Computed values

hafnon (hafnium orthosilicate), Ta substitutional on Si / r2SCAN (remark: the spin is unsure) / local magnetic moment on the Ta atom in charge state -2, within its PAW sphere: 0.64 μB / local magnetic moment on the Ta atom in charge state -4, within its PAW sphere: 0.43 μB
cubic InAl$_{3}$P$_{4}$ (P-43m, No. 215), interstitial Ta, alloy with an ordered atomic arrangement / r2SCAN (remark: the spin is unsure; a lower state may be missing) / local magnetic moment on the Ta atom in charge state +2, within its PAW sphere: 1.49 μB / local magnetic moment on the Ta atom in charge state +1, within its PAW sphere: 1.00 μB / local magnetic moment on the Ta atom in charge state 0, within its PAW sphere: 0.52 μB